Calculated properties

formula & symmetry & theory & remark & ΔEf [eV/atom] \\
\hline
Ta6WB7 & C2/m & r²SCAN & - & -0.6 \\
manganese platinum carbide (Mn3PtC) & P-4m2 & r²SCAN & - & -0.4 \\
lanthanum yttrium aluminum oxide (La2YAl3O9) & Cmmm & GGA-PBEsol & - & -3.4 \\
WMoSe2Te2 & P-6m2 & revPBE & doubtful: it includes the strain energy of another functional's geometry & -0.3 \\
lead hafnium zirconium oxide (Pb2HfZrO6) & P4/mmm & LAK & - & -2.9 \\
NiAgCu2 intermetallic & Pmm2 & PET-OMat-S (machine-learned potential) & - & 0.1 \\
ZrSn3S8 & R-3m & GGA-PBEsol & - & -0.7 \\
A15 Nb3Au & - & TPSS & doubtful: it includes the strain energy of another functional's geometry & -0.1 \\
indium gallium antimonide (InGa3Sb4) & Amm2 & PET-OMat-S (machine-learned potential) & - & -0.1 \\
Al4P2AsSb & P-42m & GGA-PBEsol & - & -0.4 \\
ScB2As3 & P-3m1 & MACE-MPA-0 (machine-learned potential) & doubtful: it includes the strain energy of another functional's geometry & 0.1 \\
SbTe4 & P4/mcc & GGA-PBE & - & 0.1 \\
SrIn2Ag intermetallic & P4/mmm & GGA-PBEsol & - & -0.3 \\
Pb2GeSe3 & P-3m1 & MACE-MPA-0 (machine-learned potential) & - & -0.4 \\
gold lanthanum oxide (AuLaO2) & P63/mmc & GGA-PBE & - & -2.2 \\
gallium vanadium phosphide (Ga3V3P8) & P-6 & DFT-LDA & - & 0.0 \\